Task: estimate the r2SCAN result for indium-site palladium in InAl7N8 in Cm, No. 8 (alloy with an ordered atomic arrangement) (remark: the spin is unsure).
Answer: unpaired-electron count n_unp at a net charge of +2 1, unpaired-electron count n_unp at a net charge of +1 2, unpaired-electron count n_unp at a net charge of 0 3, unpaired-electron count n_unp at a net charge of -1 2, unpaired-electron count n_unp at a net charge of -2 1 and unpaired-electron count n_unp at a net charge of -3 0.0

Task: estimate the r2SCAN result for interstitial Mo in ScAl7N8 in Cm (an ordered alloy) (remark: the spin is unsure; a lower state may be missing).
Answer: unpaired-electron count n_unp at a net charge of -3 3 and μ_Mo in the PAW sphere at defect charge state q = -1 0.67 μ_B

Task: estimate the r2SCAN+rVV10 result for germanium-site platinum in cristobalite-like GeSe2 in I-42d, No. 122 (remark: the spin is unsure; a lower state may be missing).
Answer: unpaired-electron count n_unp at a net charge of +1 1 and μ_Pt in the PAW sphere at defect charge state q = +1 0.19 μ_B

Task: estimate the r2SCAN result for gallium-site bismuth in Ga7AlAs8 in F-43m, No. 216 (ordered alloy, Wyckoff position 4a, coordinated by 4 As at an average distance of 2.46 Å).
Answer: unpaired-electron count n_unp at a net charge of +2 0.0, unpaired-electron count n_unp at a net charge of +1 1, unpaired-electron count n_unp at a net charge of 0 0.0 and μ_Bi in the PAW sphere at defect charge state q = +1 0.00 μ_B

Task: estimate the r2SCAN+rVV10 result for aluminum-site carbon in Al2SbAs in P-4m2, No. 115 (alloy with an ordered atomic arrangement).
Answer: unpaired-electron count n_unp at a net charge of +1 0.0, unpaired-electron count n_unp at a net charge of 0 1, unpaired-electron count n_unp at a net charge of -1 0.0 and μ_C in the PAW sphere at defect charge state q = 0 0.12 μ_B

Q: What does r2SCAN give for Pt on Al's site in Al7BN8 in Cm (an ordered alloy, on the 4b site with 4 N neighbours at a mean 1.90 Å) (remark: the spin is unsure)?
A: The unpaired-electron count n_unp at a net charge of +2 is 1, the unpaired-electron count n_unp at a net charge of +1 is 0.0, the unpaired-electron count n_unp at a net charge of 0 is 1, the unpaired-electron count n_unp at a net charge of -1 is 0.0, the unpaired-electron count n_unp at a net charge of -2 is 1 and the unpaired-electron count n_unp at a net charge of -3 is 0.0.

Task: estimate the r2SCAN result for yttrium-site potassium in YAl3N4 in Cm, No. 8 (alloy with an ordered atomic arrangement) (remark: the spin is unsure).
Answer: unpaired-electron count n_unp at a net charge of +4 0.0, unpaired-electron count n_unp at a net charge of +3 1, unpaired-electron count n_unp at a net charge of +2 0.0, unpaired-electron count n_unp at a net charge of +1 1, unpaired-electron count n_unp at a net charge of 0 2 and unpaired-electron count n_unp at a net charge of -1 1

Task: estimate the r2SCAN result for a silicon interstitial in InAl3P4 in P-43m, No. 215 (alloy with an ordered atomic arrangement) (remark: the spin is unsure; a lower state may be missing; the guest may have taken a host atom's site).
Answer: unpaired-electron count n_unp at a net charge of +4 0.0 and unpaired-electron count n_unp at a net charge of 0 0.0

Task: estimate the r2SCAN+rVV10 result for zinc-site scandium in MgZnSe2 in P-4m2, No. 115 (alloy with an ordered atomic arrangement).
Answer: unpaired-electron count n_unp at a net charge of +1 0.0 and unpaired-electron count n_unp at a net charge of 0 1

Q: What does r2SCAN give for germanium-site tungsten in tetragonal GeO2 (remark: the spin is unsure)?
A: The unpaired-electron count n_unp at a net charge of +2 is 0.0 and the unpaired-electron count n_unp at a net charge of +1 is 1.

Q: What does r2SCAN give for zinc-site rhodium in zinc-blende ZnSe in F-43m, No. 216 (remark: the spin is unsure)?
A: The unpaired-electron count n_unp at a net charge of +2 is 1, the unpaired-electron count n_unp at a net charge of +1 is 2, the unpaired-electron count n_unp at a net charge of 0 is 3, the unpaired-electron count n_unp at a net charge of -1 is 2, the μ_Rh in the PAW sphere at defect charge state q = +2 is 0.65 μ_B and the μ_Rh in the PAW sphere at defect charge state q = +1 is 1.30 μ_B.

Q: What does r2SCAN give for titanium-site scandium in rhombohedral BaTiO3?
A: The unpaired-electron count n_unp at a net charge of +1 is 0.0, the unpaired-electron count n_unp at a net charge of 0 is 1 and the unpaired-electron count n_unp at a net charge of -1 is 0.0.